Simulation summary

We ran DD-PBE0 on HSE06 geometries on a C substitutional on O (C_O) in bixbyite indium oxide (charge +3, spin 1/2, about C1 symmetry, nucleus: In with 3 O at 2.01 to 2.32 Å and 1 C at 2.12 Å, with the most spin) (remark: this charge is never the stable one; the isotropic part lacks core polarization) and found that its isotropic part of the ¹¹⁵In hyperfine interaction is 1228 MHz and its ¹¹⁵In dipolar hyperfine coupling T (A∥ = A_iso + 2T) is 81.8 MHz.